Calculated properties

WC in P-6m2, interstitial S, another low site, S takes a site of C and pushes that atom out, S next to 6 W and 9 C, host C displaced off the lattice sites, 0.05 Å from the nearest ideal C site / r²SCAN / minimum S-W distance 2.32 Å / minimum S-C distance 2.87 Å
S at the Σ5 symmetric tilt GB in bcc W with boundary plane (310) and tilt axis [001], interstitial solute, areal density 6.3 nm⁻² / r²SCAN (remark: the solute changed the boundary's structure) / minimum S-W distance 2.35 Å / Bader charge on the sulfur solute -1.23 e / solute-induced expansion normal to the boundary (relative to the clean boundary) 0.47 Å